ωB97X-D3(BJ) gives gaseous Ru(Me-amd)(OOH)(CO)2 (Me-amd: N,N'-dimethylacetamidinate) a μ of 5.64 D. ωB97X-D3(BJ) predicts that gaseous W(CH3O)3Cl2 has a μ of 1.12 D. ωB97X-D3(BJ) predicts that gaseous Ni(EtCp)(SiH3) has a μ of 3.16 D.